First-principles data

amorphous SiO₂ with 4.1 OH groups/nm², C atom (in a molecule with no bond to the surface; bonded to 3 H and C; one of 4 alike) of intact adsorbed Si(OEt)4, surface concentration Γ = 0.69 nm⁻²
functional: HSE06 ΔSCF on r2SCAN+rVV10 geometries
remark: not checked against measurements; one small patch, and a learned potential made the glass; the surface is metastable, as it has a lower form
core-level C 1s binding-energy shift (relative to C bonded to 3 H and C in gaseous Si(OEt)4): -0.01 eV